an extra Nb atom in hydrogenated amorphous silicon carbonitride (SiCN:H) with 39% H (charge 0, mean over cells' lowest sites) was studied in DFT (r2SCAN) (remark: this method missed its lab check; the glass is a bond-switching model), where its nearest-neighbor distance of Nb equals 1.89 Å. One impact of a neutral 25 eV Ar atom on hydroxylated monoclinic HfO$_2$(001) with 7.6 bridging OH per nm² (incident along the normal, aimed at a point 0.1 Å from the highest Hf atom, on a line that passes 1.83 Å from O at the top and 1.78 Å from O 0.3 Å below the top, slab at 0 K) was studied in r2SCAN molecular dynamics (remark: one trajectory, not a mean), where its Ar projectile depth at deepest penetration (from the topmost host atom, positive downward) equals -0.31 Å, its projectile–H d$_{min}$ over the whole run equals 2.36 Å, its projectile–Hf d$_{min}$ over the whole run equals 1.60 Å, its projectile–O d$_{min}$ over the whole run equals 2.08 Å, its maximum recoil energy E$_r$,max of O slab atoms equals 1.10 eV and its maximum recoil energy E$_r$,max of Hf slab atoms equals 8.78 eV. Within r2SCAN+rVV10, the band of the torsion of OH bonded to Ga (one mode per cell) at the reacting site before the step O-H* + HfCl4 → O-HfCl3* + HCl on amorphous InGaZnO4 with 6.9 OH per nm² (1.2 nm² cell) (remark: not checked against measurements; one small patch, and a learned potential made the glass) is found to have an absolute IR intensity A per cell (E-field perpendicular to the surface) of 18 km/mol. Within PBEsol on r2SCAN+rVV10 geometries, perovskite (SrHfO$_3$)_8 containing 1 substitutional Cd at Sr positions (stress-free, space group P-4m2, pseudocubic axes a ≤ b ≤ c) (remark: not checked against measurements) is found to have a mean Born effective charge Z*$_{aa}$ of Hf of 5.66 e, a site-averaged b-axis Born effective charge of hafnium of 5.66 e, a mean Hf Born charge Z* parallel to the c axis of 5.81 e, a mean Born effective charge Z*$_{aa}$ of O of -2.71 e, a site-averaged b-axis Born effective charge of oxygen of -2.71 e and a mean O Born charge Z* parallel to the c axis of -2.81 e. Within RPBE on rescaled rev-vdW-DF2 geometries, subsurface interstitial O under the Al-terminated Al3Ta(110) surface (1.4 O atoms/nm², most stable site 2.15 to 5 Å deep) (remark: the same calculation in rev-vdW-DF2 missed its lab check on pure metals) is found to have an absorption energy (O referenced to gas-phase H$_2$O − H$_2$, negative = exothermic) of 1.12 eV and a relative energy vs. surface O of 2.33 eV. A Ti atom (bonded to 4 O) of intact adsorbed Ti(OiPr)4 on clean Ru(0001) surface (coverage 0.63 per nm²) was studied in PBEsol ΔSCF on r2SCAN+rVV10 geometries (remark: its lab check passed, but had no case like this; its calibration, in a metal, may not carry over; less sure for a transition metal in a compound), where its Ti 2p3/2 binding energy (referenced to the Fermi level, calibrated to one measured line) equals 455.79 eV. Within ωB97M-V/C-PCM//B3LYP-D4, the aqueous cleavage of the Si-Si bond of Si(SiH3)(OH)2-SiH3 (a cluster model of silicon) by water (1 further explicit water, in pure water, an alternative to the lowest path found, direct path with no adduct) (remark: this method missed its lab check) is found to have a free energy of activation ΔG$_{act}$ (25 °C, max. rise from reactants or any prior minimum) of 121.8 kJ/mol. The band of the Ge-H stretch of GeH bonded to Ge and two Si (one mode per cell) at the reacting site before the step CH3* + H* → CH4(g) (at two bonded surface atoms (Ge-CH3 and Ge-H)) on otherwise H-terminated Si(110) (1.3 nm² cell) was studied in DFT-PBEsol (remark: not checked against measurements), where its absolute IR intensity A per cell (E-field perpendicular to the surface) equals 13 km/mol.